Cu$_{6}$GeWSe$_{8}$ in #216 by PET-OMAD-S (machine-learned potential) (remark: without LO-TO splitting) -> top zone-centre optical mode 286 cm⁻¹